DFT results

crystal; space group; system; method; remark; result
Cs3Rb2CuSb2; R-3m; sheared by +1.5% between the [0001] and [11-20] axes; r2SCAN meta-GGA; -; static dielectric constant 13
PtRuAl2; Fm-3m; -; DFT-LDA; -; "density of states within about 0.2 eV of the Fermi level 0.290 states/eV per atom; mean Fermi velocity 4.813 10⁵ m/s"
Pt2Fe5Pd; I4/mmm; -; mBEEF; -; magnetic moment 2.0 μB/atom
CaYIr2; P4/mmm; -; SG4; doubtful; mean Fermi velocity 6.750 10⁵ m/s
ZrSn3S3Se5; P3m1; lattice parameters set to TiSn3S3Se5 values; rev-vdW-DF2; -; computed smallest direct gap 0.830 eV
ordered Al0.2Sc0.4Ga0.4N; R-3m; -; r2SCAN meta-GGA; doubtful; "mean lattice thermal conductivity at 300 K 7.611 W/(m K); lattice thermal conductivity along the c axis at 300 K 5.089 W/(m K); mean lattice thermal conductivity at 300 K with a single isotope of each element 7.640 W/(m K)"
Mn3CuN (manganese copper nitride); P-4m2; lattice parameters set to Mn3GaN values; HSE06 hybrid DFT; -; computed band gap 0.0 eV
CdI2-type vanadium(IV) telluride; -; -1.5% (0001) biaxial strain; r2SCAN+D3(BJ); -; magnetic moment 0.4 μB/atom
Pb2CdS2Se; P-3m1; -; DFT (PBEsol); doubtful; "mean electronic relative permittivity 15.70; long-wavelength refractive index (mean over directions) 3.963"
ordered Cs0.25K0.25Rb0.5MgSb; I4mm; -; r2SCAN+D3(BJ); -; static dielectric constant 11
ScNbCo4; F-43m; +2% (110) biaxial strain; PET-OMat-S (machine-learned potential); without LO-TO splitting; highest zone-center phonon 321 cm-1
Zn2InPN4; I-4; -; DFT (PBEsol); -; "shear modulus (Hill average) 83.94 GPa; Young's modulus (Hill average) 217.4 GPa; elastic constant C11 247.1 GPa; elastic constant C12 131.3 GPa; elastic constant C13 145.2 GPa"
HfNbCGa; P63mc; lattice parameters set to HfNbCSn values; OFR2; -; density of states within about 0.2 eV of the Fermi level 0.320 states/eV per atom
Li2ZnSiS4; I-4; -; r2SCAN meta-GGA; -; "lowest optical phonon at the zone centre (negative if imaginary) 114.3 cm⁻¹; mean electronic relative permittivity 4.364; long-wavelength refractive index (mean over directions) 2.089; birefringence (extraordinary less ordinary index) 0.055"
MgZnPt2O6; R3; -; r2SCAN meta-GGA; without LO-TO splitting; highest zone-center phonon 643 cm-1
CaLaAuNi; Amm2; on the lattice of CaLaIrNi; HSE06 hybrid DFT; -; "density of states within about 0.2 eV of the Fermi level 0.614 states/eV per atom; mean Fermi velocity 4.253 10⁵ m/s"
zinc-blende MgSe; F-43m; +1.2% biaxial strain in the (001) plane; PET-OMAD-S (machine-learned potential); -; "energy relative to the unstrained cell 0.610 meV/atom; mean in-plane stress, positive in tension 0.305 GPa"
PbRuTeO6; P312; -2% (0001) biaxial strain; SOGGA; -; volume 14 Å³/atom
MgPbTi2O6; Pmm2; -; DFT (PBEsol); -; computed band gap 2.6 eV
ordered Sc0.25In0.25Al0.5N; C2/m; -; AM05; -; volume 10 Å³/atom
Mg6Hf2ZrIn3; C2/m; -; r2SCAN meta-GGA; -; lowest optical phonon at the zone centre (negative if imaginary) 76.72 cm⁻¹
GaAl2BN4; I-4; at a pressure of 9 GPa; TM; -; computed smallest direct gap 3.070 eV
TiNi2; Fd-3m; -; EAM (force field); without LO-TO splitting; highest zone-center phonon 404 cm-1
ZrHf2S2Se4; P3m1; -; optB86b-vdW; -; volume 24 Å³/atom
Sr2ZnPAs; Cmc21; -; r2SCAN meta-GGA; -; hole mass (harmonic mean over directions) 0.349 m_e
NaLi2BiCl6; R3; lattice parameters set to NaLi2BiBr6 values; r2SCAN meta-GGA; -; lowest optical phonon at the zone centre (negative if imaginary) 53.89 cm⁻¹
MgSc2O4; Fd-3m; -; DFT (PBEsol); -; volume 12 Å³/atom
Cu3Y2AlO6; C2/m; -; MACE-MPA-0 (machine-learned potential); -; volume 14 Å³/atom
Si4C3Ge; Pmm2; +1% biaxial strain in the (001) plane; DFT (PBEsol); -; lowest optical phonon at the zone centre (negative if imaginary) 138.3 cm⁻¹
HfSi3C4; R3m; -; DFT (PBEsol); -; formation energy -0.1 eV/atom
ordered Mg0.5Cd0.5Se; P-4m2; (100) in-plane biaxial strain of +1.5%, no out-of-plane cell relaxation; r2SCAN meta-GGA; without LO-TO splitting; highest zone-center phonon 306 cm-1
MgY2ScN; P4/mmm; -; r2SCAN meta-GGA; -; volume 22 Å³/atom